wurtzite-structure AlN with 8.33% of its cation sites occupied by Y, (0001) film, ε_xx = ε_yy = +2%, single SQS cell (Al44Y4N48), lowest unconstrained switching pathway found, 48 f.u. switched by r2SCAN+rVV10 → average volume per cation in the transition-state structure 22.59 Å3, c/a at the transition state 1.549, calculated energy gap (at the transition state) 3.76 eV